Calculations on a single Ga adatom on Ir(100) with r2SCAN+rVV10 yield an energy change upon incorporation by exchange with a surface atom of 1.317 eV.